When the reaction MoF6* + SiH3* → MoF5* + SiH3F* on Mo/Si-terminated tetragonal MoSi2(110) is calculated with r²SCAN+rVV10//rev-vdW-DF2 (remark: this method puts whole depositions too far uphill), the reaction energy for separately adsorbed reactants and products is -2.06 eV. We ran optB88-vdW//rev-vdW-DF2 on the reaction Co(EtCp)* + H* → Co* + EtCpH* on Co/Si-terminated CoSi2(110) (EtCpH: 1-ethylcyclopentadiene) (remark: this method puts whole depositions too far uphill) and found that its reaction energy for separately adsorbed reactants and products is -0.50 eV. We ran optB88-vdW//rev-vdW-DF2 on the reaction Al(CH3CH(CH2)CH3)I* → Al(CH3CH(CH2)CH3)* + I* on Al-terminated D023-ZrAl3(110) (remark: this method puts whole depositions too far uphill) and found that its reaction energy for separately adsorbed reactants and products is -0.02 eV. When the Langmuir–Hinshelwood reaction of Ta(CH3O)5(NH2)* with H* yielding Ta(CH3O)4(NH2)* and CH3OH* on N-terminated epsilon-TaN(10-11) is calculated with r²SCAN+rVV10//rev-vdW-DF2 (remark: this method puts whole depositions too far uphill; a bond is so stretched that an adsorbate may be little more than its pieces), the reaction energy for separately adsorbed reactants and products is -0.18 eV.